Relaxed structures from a DFT study of the etch step (*O)2Si(OH)2 + HI(g) → (*O)2SiI(OH) + H2O(g) (HI replacing OH) on α-quartz SiO2(0001) with 9.7 geminal silanols per nm²

They can include metastable forms and reference structures, such as a clean host or a free molecule. Learned potentials proposed many of the starting structures, and made any amorphous part.

A slab (H29IO84Si35), relaxed in r2SCAN+rVV10 with the first 56 atoms held:
149
Lattice="12.8783 0 0 -6.4392 11.153 0 0 0 25" pbc="T T F"
O 4.898 0.035 6
H 0.004 0.703 6.009
O 0.299 1.628 6
H 8.283 2.296 6.009
O 8.578 3.221 6
H 3.683 3.89 6.009
O 3.978 4.815 6
H -0.916 5.483 6.009
O -0.621 6.408 6
H 7.363 7.076 6.009
O 7.658 8.001 6
H 2.764 8.669 6.009
O 3.058 9.595 6
H -1.836 10.263 6.009
H 6.634 0.006 6.192
H 2.035 1.599 6.192
H 10.314 3.192 6.192
H 5.714 4.786 6.192
H 1.115 6.379 6.192
H -3.484 7.972 6.192
H 4.794 9.565 6.192
O 7.541 0.274 6.441
O 2.942 1.867 6.441
O -1.658 3.46 6.441
O 6.621 5.053 6.441
O 2.022 6.647 6.441
O -2.578 8.24 6.441
O 5.701 9.833 6.441
Si 4.106 0.968 7.098
Si -0.493 2.562 7.098
Si 7.786 4.155 7.098
Si 3.187 5.748 7.098
Si -1.413 7.341 7.098
Si 6.866 8.935 7.098
Si 2.267 10.528 7.098
O 9.677 0.513 7.697
O 5.077 2.107 7.697
O 0.478 3.7 7.697
O 8.757 5.293 7.697
O 4.157 6.887 7.697
O -0.442 8.48 7.697
O -5.042 10.073 7.697
O -0.869 1.538 8.291
O 7.41 3.131 8.291
O 2.81 4.724 8.291
O -1.789 6.317 8.291
O 6.49 7.911 8.291
O 1.891 9.504 8.291
O -2.709 11.097 8.291
Si 10.744 0.739 8.89
Si 6.144 2.333 8.89
Si 1.545 3.926 8.89
Si -3.054 5.519 8.89
Si 5.225 7.113 8.89
Si 0.625 8.706 8.89
Si -3.974 10.299 8.89
O 10.331 4.092 9.438
O 6.615 0.913 9.482
O 2.027 2.515 9.498
O 5.681 5.69 9.492
O 1.108 7.303 9.522
O -3.506 8.876 9.486
O 4.771 10.468 9.477
O 10.054 1.567 10.087
O 5.467 3.163 10.1
O 0.857 4.771 10.087
O 9.157 6.341 10.103
O 4.532 7.94 10.09
O -0.066 9.553 10.089
O -4.638 11.144 10.1
Si 10.012 3.075 10.647
Si 1.761 1.484 10.713
Si 5.409 4.657 10.706
Si 0.828 6.254 10.724
Si -3.778 7.839 10.694
Si 4.48 9.435 10.683
Si -0.092 11.045 10.705
O 8.543 3.333 11.249
O 7.623 8.018 11.326
O 4.916 0.136 11.416
O 0.3 1.695 11.377
O 3.957 4.84 11.389
O -0.625 6.487 11.396
O 3.03 9.636 11.357
O 7.499 0.131 11.813
O 2.894 1.726 11.846
O -1.756 3.297 11.796
O 6.542 4.906 11.833
O -2.654 8.086 11.832
O 5.623 9.663 11.802
O 1.958 6.439 11.87
Si 7.874 4.219 12.422
Si 6.914 8.949 12.437
Si 4.189 1.049 12.539
Si -0.451 2.636 12.458
Si 3.244 5.728 12.54
Si -1.35 7.413 12.507
Si 2.341 10.577 12.48
O 8.934 5.315 12.941
O -4.878 10.039 12.919
O 9.875 0.496 12.979
O 0.572 3.77 12.963
O -0.311 8.524 13.041
O 5.214 2.128 13.147
O 4.306 6.806 13.087
O 7.511 3.296 13.683
O 3.673 0.152 13.788
O -0.883 1.809 13.778
O 2.787 4.835 13.817
O -1.814 6.576 13.809
O 6.48 8.139 13.758
O 1.893 9.746 13.787
Si -4.006 10.398 14.224
Si 10.768 0.881 14.271
Si 6.275 2.481 14.336
Si 1.453 4.058 14.287
Si -3.074 5.667 14.266
Si 5.259 7.237 14.325
Si 0.648 8.857 14.312
O 5.161 10.797 14.942
O 7.025 1.202 14.987
H 1.453 1.271 15.035
O 1.846 2.636 14.994
O -2.347 4.412 14.985
O 1.4 7.592 14.978
O 1.327 0.22 15.091
O 6.04 6.053 15.082
O -3.451 9.203 15.115
H -6.088 11.119 15.068
H 10.111 3.56 15.201
O 8.86 6.568 15.247
H 0.979 6.736 15.198
H -3.792 8.284 15.189
H 4.773 9.923 15.173
H 6.572 0.398 15.306
H 8.884 1.508 15.309
O 9.841 1.71 15.316
O 0.607 5.027 15.29
H 5.728 5.131 15.27
H 7.906 6.349 15.275
H 3.415 8.02 15.332
O 4.368 8.211 15.296
O 5.597 3.505 15.397
H -0.339 4.819 15.375
O -0.194 9.771 15.368
H -1.132 9.597 15.525
H 2.508 2.564 15.771
H 5.045 3.071 16.107
I 3.807 1.569 17.328
